First-principles data

At the r²SCAN level, the (10-11) face of PdIr2Y4 (R-3m, #166) (4.1 Å thick film) shows an average nearest-neighbor distance ⟨d_NN⟩ of 2.693 Å, a film thickness (nucleus to nucleus) of 3.302 Å and a separation of the closest pair of atoms of 2.631 Å.

At the HSE level, Ga3InAsSb3 (Pmm2, #25) shows a computed largest E_g near the Fermi energy of 0.363 eV and a computed electronic gap between occupied and empty levels of 0.363 eV.

According to r2SCAN+D3(BJ), the point defect Mo_P in Cu3PSe4 (I-42m, #121) (1 in every 5 substituted) has a substitutional energy of -0.45 eV.

At the GAM level, the point defect Lu_Ca in a sheet of CaFAt (1 in every 8 substituted) shows a WF of 2.46 eV.

At the r²SCAN level, the (001) face of Zn4Ag (I4/mmm, #139) (9.6 Å thick film) (remark: doubtful) shows a DOS within ~0.2 eV of E_F of 0.404 states/eV per atom.

At the GGA-PBEsol level, Al substituting for Ga (next to 1 Ga and 3 Se) in a sheet of Ga3TeSeS (1 in 18) (remark: doubtful) shows an E_vac − E_CBM of 3.77 eV.

According to r²SCAN, Ru2NiAg (Cmmm) has an a-axis lattice constant of 5.134 Å, a lattice parameter b of 8.090 Å and a c of 2.635 Å.

According to AM05, the point defect Sb_Si in Hf3Si2 (P4/mbm, #127) (1 in every 12 substituted) (remark: doubtful: it includes the strain energy of another functional's geometry) has a substitutional energy of 1.36 eV.

At the rMS-RPBEl level, Cd5STe2Se2 (Cm) shows a computed energy band gap of 0.00 eV.

At the r2SCAN+SOC level, Sb substituting for Pt in Pt2Si (I4/mmm) (12.5% Sb) shows a DOS within ~0.4 eV of E_F of 0.384 states/eV per atom.

According to r²SCAN, the (010) face of TiTa3C3Si (Cm, #8) (7.6 Å thick film) has a WF of 3.74 eV.

According to r²SCAN, BiSr2SbO4BrCl (Pm, #6) has an E_f of -2.24 eV atom⁻¹.

At the GGA-PBEsol level, the neutral point defect Vac_Cu in InCu6O8Cl (Fm-3m, #225) (32-atom simulation cell, with respect to the elemental phases) shows an E_f of 2.49 eV.

At the r²SCAN level, the neutral point defect Vac_Cu (next to 8 Cu and 2 W) in Cu4W (Pm, #6) (30 atoms per supercell) shows a mean outward relaxation of the nearest neighbours around the defect of -0.217 Å and a maximum host-atom displacement of 1.315 Å.

According to HSE, a (101) film of MgSc4Ag (about 13 Å thick, with Zr for the outermost Sc) has a WF of 3.38 eV.

According to r2SCAN+D3(BJ), the (010) face of Cu2GeS2Se (Imm2, #44) (16.8 Å thick film) has an ionization energy of 4.69 eV.

At the r²SCAN level, the (100) surface of InAu3Sn (Pmmn) (5.5 Å film) shows an average nearest-neighbor distance ⟨d_NN⟩ of 2.764 Å, a film thickness (nucleus to nucleus) of 4.086 Å and a separation of the closest pair of atoms of 2.718 Å.

At the HSE level, the (110) face of Rb2Te5 (C2/m, #12) (20.2 Å thick film) shows a computed direct band gap of 1.460 eV.

According to DSH, Li6CuB4O10 (P1) (remark: doubtful) has a computed largest E_g near the Fermi energy of 8.281 eV.

According to r2SCAN+SOC, Si substituting for Al in Zr5Cu2Al (C2/m) (1 in 4) (remark: doubtful: it includes the strain energy of another functional's geometry) has a substitutional energy of -0.32 eV.

According to r²SCAN, Hf4C2AsTe (P-6m2, #187) has an a-axis lattice constant of 3.472 Å and a c of 12.76 Å.

At the HISS level, the (110) face of InZnScMg (F-43m, #216) (21.6 Å thick film) (remark: doubtful: it includes the strain energy of another functional's geometry) shows a surface energy per unit area of 0.92 J/m².

At the PET-OMAD-S (machine-learned potential) level, La3W2N6 (I4/mmm) (remark: doubtful: the cell is unstable against strain in DFT) shows a second-order elastic constant C44 of 32.66 GPa, a polycrystalline Poisson's ratio ν (Hill average) of 0.337, a speed of sound (longitudinal, polycrystalline) of 5.298 km/s, a polycrystalline transverse sound velocity of 2.627 km/s and an elastic-constant Debye temperature T_D of 358.7 K.

According to GGA-PBEsol, the (10-10) face of ZnMg5 (R32, #155) (9.2 Å thick film) has a WF of 3.69 eV.